Simulation summary

Compound, Symmetry, System, Theory, Remark, Substitution energy [eV]
Mn3Sn, P63/mmc, "Pb substituting for Sn, 1 in 6", DFT-PBEsol, -, 1.28
ZnGeCSe, R3m, "Br substituting for Se, 1 in 7", PBE+D3, doubtful: it includes the strain energy of another functional's geometry, 0.27
Zn2GaAl3O8, R-3m, "Li substituting for Zn, 1 in 4", MACE-MPA-0 (machine-learned potential), -, 0.32
ordered PbS₀.₅Se₀.₅, R3̄m, "phosphorus on the sulfur site, 1 in 7", DFT (LDA), -, 1.84